Crystal; Space group; System; Functional; Remark; Result
tetragonal Zn2SnSiN4; I-4, tetragonal; iron-for-tin substitution (Fe_Sn), 1 out of 5; r2SCAN; -; "total spin magnetic moment of the cell 4 μ_B; largest atomic spin magnetic moment 3.322 μ_B"
trigonal Co2Ga2Sn; P-3m1, trigonal; neutral vacant gallium site (Va_Ga), 30 atoms per supercell; HISS; doubtful; "total spin magnetic moment of the cell 15.98 μ_B; largest atomic spin magnetic moment 1.795 μ_B"
rhombohedral Mg2ScBiO6; R3, rhombohedral; tin-for-bismuth substitution (Sn_Bi), 1 out of 4; r²SCAN+D3(BJ); -; "total spin magnetic moment of the cell 1 μ_B; largest atomic spin magnetic moment 0.150 μ_B"
monoclinic gadolinium niobate (GdNbO4); C2/c, monoclinic; titanium-for-gadolinium substitution (Ti_Gd), 1 out of 4; r²SCAN+SOC; -; "total spin magnetic moment of the cell 21.93 μ_B; largest atomic spin magnetic moment 6.695 μ_B; highest atom-resolved orbital moment m_L in absolute value 0.023 μ_B"
Rb2NaScBr6; I4/m; S substituting for Br (2-fold site), 1 in 30; r2SCAN; -; "total spin magnetic moment of the cell 1 μ_B; largest atomic spin magnetic moment 0.619 μ_B"
Cs3Li3Fe3AsS5; P1; middle pair; PBEsol; doubtful: the moment doesn't fit the electron count, so bands are partly filled on this k-mesh; "total spin magnetic moment of the cell 19.55 μ_B; largest atomic spin magnetic moment 3.071 μ_B"
Ba2BiTaO6; R-3; Se substituting for Ta, 1 in 4; PBEsol; doubtful; "total spin magnetic moment of the cell 0.107 μ_B; largest atomic spin magnetic moment 0.028 μ_B"
monoclinic Na3Mn2SbO6; C2/m, monoclinic; neutral vacant antimony site (Va_Sb), 48 atoms per supercell; PBEsol; -; "total spin magnetic moment of the cell 1 μ_B; largest atomic spin magnetic moment 4.243 μ_B"
tetragonal CaGa2SiN4; I-42m, tetragonal; neutral nitrogen interstitial (N_i), 32 atoms per supercell; LDA; -; "total spin magnetic moment of the cell 1 μ_B; largest atomic spin magnetic moment 0.568 μ_B"
rhombohedral Zn2Cr3GaSe8; R-3m, rhombohedral; neutral gallium on the chromium site (Ga_Cr), 28 atoms per supercell; r2SCAN; not the ground state; "total spin magnetic moment of the cell 15 μ_B; largest atomic spin magnetic moment 3.030 μ_B"
In3P2As; P-4m2; Fe substituting for In (site 2 of 3), 1 in 24; r²SCAN+rVV10; -; "total spin magnetic moment of the cell 5 μ_B; largest atomic spin magnetic moment 3.603 μ_B"
cubic CuInAl4O8; F-43m, cubic; neutral vacant copper site (Va_Cu), 56 atoms per supercell; r²SCAN+D3(BJ); -; "total spin magnetic moment of the cell 1 μ_B; largest atomic spin magnetic moment 0.275 μ_B"
λ-manganese dioxide; -; chromium-for-manganese substitution (Cr_Mn), 1 out of 8; r2SCAN; not the ground state; "total spin magnetic moment of the cell 23 μ_B; largest atomic spin magnetic moment 2.714 μ_B"
tetragonal IrPt2Ni9; P4/mmm, tetragonal; gold-for-iridium substitution (Au_Ir), 1 out of 4; r2SCAN; doubtful; total spin magnetic moment of the cell 36.09 μ_B
monoclinic PtGeS2Se; C2/m, monoclinic; phosphorus-for-sulfur substitution (P_S) (2-fold site), 8.33% P doping; rVV10; -; "total spin magnetic moment of the cell 1 μ_B; largest atomic spin magnetic moment 0.410 μ_B"
tetragonal K2FeGeTe4; I-42m, tetragonal; neutral vacant iron site (Va_Fe), 32 atoms per supercell; HSE06; -; "total spin magnetic moment of the cell 14 μ_B; largest atomic spin magnetic moment 3.752 μ_B"
tetragonal CsCaP; P4/nmm, tetragonal; neutral vacant phosphorus site (Va_P), 48 atoms per supercell; DD-r²SCANH; doubtful; total spin magnetic moment of the cell 1 μ_B
monoclinic ZrSSe; Pm, monoclinic; tantalum-for-zirconium substitution (Ta_Zr) (next to 4 S and 2 Se), 1 out of 8; PBEsol+SOC; doubtful: the moment doesn't fit the electron count, so bands are partly filled on this k-mesh; "total spin magnetic moment of the cell 0.626 μ_B; largest atomic spin magnetic moment 0.211 μ_B; highest atom-resolved orbital moment m_L in absolute value 0.030 μ_B"
orthorhombic CrAlSe3; Cmc2_1, orthorhombic; neutral chromium interstitial (Cr_i), 30 atoms per supercell; LDA; -; "total spin magnetic moment of the cell 24 μ_B; largest atomic spin magnetic moment 4.105 μ_B"
trigonal rubidium hexafluorohafnate (Rb2HfF6); P-3m1, trigonal; calcium-for-rubidium substitution (Ca_Rb), 1 out of 6; WC; -; "total spin magnetic moment of the cell 0.925 μ_B; largest atomic spin magnetic moment 0.159 μ_B"
triclinic Ag2CuPO4; P1, triclinic; neutral vacant silver site (Va_Ag) (5-fold site), 32 atoms per supercell; r2SCAN; -; "total spin magnetic moment of the cell 1 μ_B; largest atomic spin magnetic moment 0.371 μ_B"
low-pressure magnesium boron nitride; -; iron-for-magnesium substitution (Fe_Mg) (4-fold site), 1 out of 18; PBEsol+SOC; -; "total spin magnetic moment of the cell 4.059 μ_B; largest atomic spin magnetic moment 3.277 μ_B; highest atom-resolved orbital moment m_L in absolute value 0.273 μ_B"
orthorhombic Mn2HfWO8; Cmmm, orthorhombic; fluorine-for-oxygen substitution (F_O) (next to 2 Mn and 1 W), 1 out of 16; PBEsol; not the ground state; "total spin magnetic moment of the cell 17 μ_B; largest atomic spin magnetic moment 3.816 μ_B"
tetragonal nickel cobaltite (NiCo2O4); I4_1/amd, tetragonal; neutral vacant nickel site (Va_Ni), 28 atoms per supercell; HSE06; -; "total spin magnetic moment of the cell 8 μ_B; largest atomic spin magnetic moment 1.993 μ_B"